1. Rh3NdC (100) in #221, NdRh termination above Rh2C: r2SCAN work function Φ 3.26 eV
2. Ti3GeO8 in #21, chlorine atom occupying an oxygen lattice site, site 8l at 0.25 0.46 0.75: HSE06 (remark: further charges may be stable) donor level (+/0) above Ev 3.66 eV, donor level (+/0) below Ec 0.31 eV
3. Mn2AlC in P63/mmc, (0001) surface, ending in Mn over C and, on the other side, ending in Al over Mn: r2SCAN average surface energy 2.03 J/m^2, mean tensile surface stress τ (in-plane average) 0.6 N/m
4. MoP2O8 in #18: r²SCAN+rVV10 energy cost of exfoliation per unit area (ΔE_exf) 19.8 meV/Å², exfoliation energy 32 meV/atom, ionisation energy I of the free-standing layer 9.04 eV, electron affinity (EA) of a single layer 5.04 eV